Calculated properties

Within VASP (PBE-TS), the SiO2 molecular sieve of framework type CFI (370 K, 4 bar) (SF6/N2 mixture, 10% SF6) is found to have a selectivity of 276.
Within VASP (PBE-D3), CAN-type AlPO4 at 293 K and 1.8 bar (10% CF4 in N2) is found to have a selectivity of 6.82.